We ran PBEsol on a neutral C vacancy (site 3 of 3) in NbSi4C5 in I-4m2 (50-atom cell, from the pure elements) and found that its ΔE_f is 0.25 eV. We ran PET-MAD-S 1.6 (machine-learned potential) on a neutral Au-on-Ag antisite in CaAu10Ag2 in P-1 (26-atom cell, from the pure elements) and found that its ΔE_f is -0.05 eV. When the neutral O vacancy (V_{O}) in a sheet of CuAsO2 (pure-element reservoirs, 32-atom supercell) is calculated with HSE06 (remark: doubtful: it includes the strain energy of another functional's geometry), the ΔE_f is 3.44 eV. We ran r2SCAN on a neutral O interstitial in CaPtP in P213 (24-atom cell, from the pure elements) and found that its ΔE_f is -2.92 eV. We ran BEEF-vdW on the neutral Te vacancy (V_{Te}) (3-fold site) in Hf3PTe3 in P21/m (pure-element reservoirs, 28-atom supercell) (remark: doubtful: it includes the strain energy of another functional's geometry) and found that its ΔE_f is 2.83 eV. We ran PET-MAD-S 1.6 (machine-learned potential) on the neutral C vacancy (V_{C}) (next to 6 Hf) in Hf3ZrC2N2 in R3m (pure-element reservoirs, 32-atom supercell) and found that its ΔE_f is 2.44 eV. When a neutral Ni vacancy in MnNi2Zn in Fm-3m (32-atom cell, from the pure elements) is calculated with r2SCAN+rVV10, the ΔE_f is 1.36 eV. We ran LDA on the neutral Sb vacancy (V_{Sb}) (site 1 of 2) in Ga7P2As3Sb2 in P1 (pure-element reservoirs, 28-atom supercell) (remark: doubtful: it includes the strain energy of another functional's geometry) and found that its ΔE_f is 2.93 eV. When the neutral As vacancy (V_{As}) (site 5 of 7) in In8PAs7 in Pm (pure-element reservoirs, 32-atom supercell) is calculated with PBEsol+D3 (remark: doubtful: it includes the strain energy of another functional's geometry), the ΔE_f is 2.43 eV. We ran r2SCAN on a neutral Hf-on-Rh antisite in Hf3Rh2In3 in P31m (48-atom cell, from the pure elements) and found that its ΔE_f is 3.76 eV. We ran LDA on the neutral H vacancy (V_{H}) (next to 6 H and 3 Lu) in LuH3 in P-3c1 (24-atom host supercell, H-rich regime) (remark: doubtful: it includes the strain energy of another functional's geometry) and found that its ΔE_f is 1.36 eV. We ran r2SCAN+SOC on the neutral Ra vacancy (V_{Ra}) in Ra2ScWO6 in Fm-3m (pure-element reservoirs, 40-atom supercell) and found that its ΔE_f is 3.03 eV. We ran r2SCAN on a neutral O vacancy (site 1 of 4) in ZnAl4O7 in C2/c (48-atom cell, from the pure elements) and found that its ΔE_f is 6.81 eV. We ran r2SCAN on neutral antisite Sc on the Rh sublattice (Sc_{Rh}) (14-fold site) in Sc3Rh4Cu in R-3m (pure-element reservoirs, 32-atom supercell) and found that its ΔE_f is 1.80 eV. We ran LDA on the neutral N vacancy (Vac_{N}) (next to 6 V) in Zr4V2C3N3 in P3m1 (pure-element reservoirs, 36-atom supercell) (remark: doubtful: it includes the strain energy of another functional's geometry) and found that its ΔE_f is 1.14 eV. When the neutral In vacancy (V_{In}) (next to 10 Hf and 2 In) in Hf5In3 in Cmmm (32-atom host supercell, Hf-rich regime) is calculated with SevenNet-0 (machine-learned potential), the ΔE_f is 1.89 eV. We ran optB86b-vdW on neutral antisite Ru on the Al sublattice (Ru_{Al}) in MgNbRuAl in F-43m (pure-element reservoirs, 32-atom supercell) (remark: doubtful: it includes the strain energy of another functional's geometry) and found that its ΔE_f is 3.44 eV. We ran r2SCAN+rVV10 on the neutral Ba vacancy (V_{Ba}) (site 1 of 2) in Ba3ZrTi2O9 in P-3m1 (pure-element reservoirs, 30-atom supercell) (remark: doubtful: it includes the strain energy of another functional's geometry) and found that its ΔE_f is 10.11 eV. We ran PBEsol on neutral antisite S on the Se sublattice (S_{Se}) in Cd3ZnS3Se in Amm2 (pure-element reservoirs, 32-atom supercell) and found that its ΔE_f is -0.32 eV. We ran HSE06 on a neutral As vacancy (site 1 of 2) in TaNb5As2P4 in Cm (36-atom cell, from the pure elements) (remark: doubtful: it includes the strain energy of another functional's geometry) and found that its ΔE_f is 4.35 eV. When neutral antisite Sb on the As sublattice (Sb_{As}) (next to 4 Al) in GaAl3As2Sb2 in R3m (pure-element reservoirs, 32-atom supercell) is calculated with rVV10 (remark: doubtful: it includes the strain energy of another functional's geometry), the ΔE_f is 0.78 eV. When the neutral In self-interstitial (In_{i}) in InGa6AlN8 in F-43m (pure-element reservoirs, 32-atom supercell) is calculated with HSE06 (remark: doubtful: it includes the strain energy of another functional's geometry), the ΔE_f is 10.36 eV. When neutral antisite Sc on the Pd sublattice (Sc_{Pd}) (next to 3 In and 6 Sc) in Sc3Pd2In4 in P-6 (pure-element reservoirs, 27-atom supercell) is calculated with mBEEF (remark: doubtful: it includes the strain energy of another functional's geometry), the ΔE_f is 3.35 eV. When the neutral Ta vacancy (V_{Ta}) (next to 2 As and 4 P) in Ta2Nb4As3P3 in Cm (pure-element reservoirs, 36-atom supercell) is calculated with r2SCAN+SOC (remark: doubtful: it includes the strain energy of another functional's geometry), the ΔE_f is 3.81 eV.